crystal, case, method, result
gaseous P(NEt2)2(OH), name: bis(diethylamino)(hydroxy)phosphine, ωB97M-V without VV10//ωB97X-D3(BJ), dipole moment 0.79 D
gaseous V(C8H11)2 (C8H11 has SMILES CC1(C)C=C[CH-]C=C1), "from the crystal with space group P21/c, Z = 4 per primitive cell", rev-vdW-DF2, dipole moment 0.19 D; mean V-C bond length 2.195 Å
gaseous Ti(OH)2F2, -, ωB97X-D3(BJ), dipole moment 3.31 D
gaseous Cu(nacnac)(N2), "name: (N,N'-dimethyl-2,4-pentanediiminato)(dinitrogen)copper", ωB97M-V without VV10//ωB97X-D3(BJ), dipole moment 0.62 D
gaseous TeMe(NiPr2), name: (diisopropylamido)(methyl)tellurium, ωB97M-V without VV10//ωB97X-D3(BJ), dipole moment 0.80 D
gaseous Co(tmeda)(C3H9SSi)2 (C3H9SSi has SMILES C[Si](C)(C)[S-]), "from the crystal with space group C2/c, Z = 6 per primitive cell", rev-vdW-DF2, dipole moment 6.84 D; mean Co-S bond length 2.203 Å; mean Co-N bond length 2.140 Å
gaseous Nb(NH2NH)(CH3)2Cl2, -, ωB97X-D3(BJ), dipole moment 6.80 D
gaseous Ru(NH2)3F2, -, ωB97X-D3(BJ), dipole moment 0.16 D